Compound; Method; Remark; Result
amorphous SiC0.328N0.311 (ρ = 2.745 g/cm³); r2SCAN+rVV10; a learned potential made the glass; "modulus of elasticity in tension 214 GPa; mean bond length 2.000 Å; per-atom formation energy -0.156 eV atom⁻¹; P -3.8 GPa"
amorphous Hf94Al6 oxynitride with 26% N; r2SCAN with HSE06's shift; a learned potential made the glass; "calculated optical band gap Eg from the Tauc plot 3.88 eV; n(633 nm) 2.267"
amorphous SiB2.6C5.6N0.8 (ρ = 3.048 g/cm³); r2SCAN+rVV10; a learned potential made the glass; "modulus of elasticity in tension 448 GPa; ⟨CN⟩ 3.94; mean bond length 1.638 Å; per-atom formation energy 0.291 eV atom⁻¹; P 14 GPa"
amorphous La-doped Ta2O5 (12 cation % La); r²SCAN; a learned potential made the glass; εs 17.9
amorphous germanium-arsenic-tellurium (24 at.% Ge, 18 at.% As and 58 at.% Te); r²SCAN; a learned potential made the glass; εs 21.9
amorphous germanium-sulfur (21 at.% Ge and 79 at.% S); r2SCAN+D3; a learned potential made the glass; ΔE_form -0.144 eV atom⁻¹
amorphous Ta-doped TeO2 (20 cation % Ta); r2SCAN+rVV10; a learned potential made the glass; "material density 5.959 g/cm3; modulus of elasticity in tension 52.5 GPa; average cation coordination 4.35; mean bond length 1.961 Å; per-atom formation energy -1.53 eV atom⁻¹"
amorphous Si26.5Sc9.3O58.4N5.8; a learned potential; -; "mass density ρm 2.620 g/cm3; atomic density (N) 72.41 atoms/nm³; mean coordination of the cations 4.371"
amorphous Si-doped La2O3 (12 cation % Si); r2SCAN+rVV10; a learned potential made the glass; "material density 5.960 g/cm3; modulus of elasticity in tension 76.7 GPa; average cation coordination 6.27; mean bond length 2.401 Å; per-atom formation energy -3.62 eV atom⁻¹"
amorphous germanium-silicon-antimony-tellurium-sulfur (24 at.% Ge, 6 at.% Si, 22 at.% Sb, 34.6 at.% Te and 13.4 at.% S); HSE; a learned potential made the glass; calculated electronic gap not counting tail states 1.43 eV
amorphous silicon-arsenic-antimony-selenium (11 at.% Si, 27 at.% As, 18 at.% Sb and 44 at.% Se); a learned potential; -; "mass density ρm 4.383 g/cm3; atomic density (N) 33.00 atoms/nm³; ⟨r⟩ 2.728"
amorphous Hf/Si-doped Al2O3 (7 cation % Hf and 7 cation % Si); r²SCAN; a learned potential made the glass; εs 10.8
amorphous lanthanum hafnium oxynitride (Hf/(La+Hf) = 0.27, N/(N+O) = 0.06); r2SCAN with HSE06's shift; a learned potential made the glass; "calculated optical band gap Eg from the Tauc plot 4.00 eV; n(633 nm) 2.125"
amorphous Al-Ta-Si-O (cation ratio Al:Ta:Si = 50:36:14); a learned potential; -; "mass density ρm 4.694 g/cm3; atomic density (N) 72.99 atoms/nm³; mean coordination of the cations 4.715"
amorphous Si-B-Al-Ti-O (cation ratio Si:B:Al:Ti = 31:24:23:22); r2SCAN+rVV10; a learned potential made the glass; "material density 2.537 g/cm3; modulus of elasticity in tension 63.7 GPa; average cation coordination 4.01; mean bond length 1.674 Å; per-atom formation energy -2.96 eV atom⁻¹"
amorphous Hf-Al-Zr-O (cation ratio Hf:Al:Zr = 34:33:33); r²SCAN; a learned potential made the glass; εs 16.6
amorphous Hf-Y-La-O (cation ratio Hf:Y:La = 51:35:14); r2SCAN+rVV10; a learned potential made the glass; "material density 7.410 g/cm3; modulus of elasticity in tension 116 GPa; average cation coordination 6.34; mean bond length 2.229 Å; per-atom formation energy -3.78 eV atom⁻¹"
amorphous Hf-Ti-Nb-Ge-O (cation ratio Hf:Ti:Nb:Ge = 58:29:8:5); r2SCAN+rVV10; a learned potential made the glass; "material density 7.316 g/cm3; modulus of elasticity in tension 140 GPa; average cation coordination 6.19; mean bond length 2.049 Å; per-atom formation energy -3.43 eV atom⁻¹"
amorphous germanium-tellurium-selenium (49 at.% Ge, 33 at.% Te and 18 at.% Se); r2SCAN with HSE06's shift; "a learned potential made the glass; this method failed a lab check: Tauc gap, between like materials"; calculated optical band gap Eg from the Tauc plot 0.487 eV
amorphous gallium-germanium-tellurium (16 at.% Ga, 40 at.% Ge and 44 at.% Te); r²SCAN; a learned potential made the glass; εs 24.2
amorphous IGTO (In:Sn:Ga = 40:37:23); r²SCAN; a learned potential made the glass; εs 14.7
amorphous Hf-Si-La-Ti-O (cation ratio Hf:Si:La:Ti = 54:24:11:11); r²SCAN; a learned potential made the glass; εs 15.4
amorphous Al28.8Si12.3O41.2N17.7; r2SCAN+rVV10; a learned potential made the glass; "material density 3.032 g/cm3; modulus of elasticity in tension 163 GPa; average cation coordination 4.27; mean bond length 1.789 Å; per-atom formation energy -2.51 eV atom⁻¹"
amorphous Al27.4Hf5.1Si3.5La3.1O56.6N4.3; r²SCAN; a learned potential made the glass; εs 10.2
amorphous Ge40As24Se36; r2SCAN+rVV10; a learned potential made the glass; "material density 4.738 g/cm3; modulus of elasticity in tension 33.4 GPa; ⟨CN⟩ 3.03; mean bond length 2.455 Å; per-atom formation energy -0.0557 eV atom⁻¹"
amorphous Sn-In-Si-O (cation ratio Sn:In:Si = 38:35:27); r2SCAN+rVV10; a learned potential made the glass; "material density 5.572 g/cm3; modulus of elasticity in tension 104 GPa; average cation coordination 5.23; mean bond length 2.006 Å; per-atom formation energy -2.08 eV atom⁻¹"
amorphous Sn68Al23Zn9 oxide; r²SCAN; a learned potential made the glass; εs 14.7
amorphous germanium-tellurium-selenium (28 at.% Ge, 60 at.% Te and 12 at.% Se); r2SCAN with HSE06's shift; a learned potential made the glass; n(1550 nm) 4.119
amorphous cobalt-molybdenum-boron (64 at.% Co, 9 at.% Mo and 27 at.% B); r²SCAN; a learned potential made the glass; "material density 8.377 g/cm3; ⟨CN⟩ 11.9; mean bond length 2.402 Å; per-atom formation energy 0.0189 eV atom⁻¹"
amorphous Ti-Al-Zr-Ge-O (cation ratio Ti:Al:Zr:Ge = 58:16:16:10); r²SCAN; a learned potential made the glass; εs 23.4
amorphous Ta-Hf-Si-Al-O (cation ratio Ta:Hf:Si:Al = 54:31:9:6); r2SCAN with HSE06's shift; a learned potential made the glass; "calculated optical band gap Eg from the Tauc plot 4.81 eV; n(633 nm) 2.015"
amorphous Zn-In-Ga-Si-O (cation ratio Zn:In:Ga:Si = 36:31:22:11); r²SCAN; a learned potential made the glass; εs 12.8